Computed values

[SevenNet-l3i5+D3(BJ) (machine-learned potential)] Cd2Sn2As2BiSb [C2], at 2 GPa (remark: doubtful: it relaxed to a cell whose proportions differ from the given one's by over 8%): softest optical mode frequency at q = 0 (negative if unstable) = 23.64 cm-1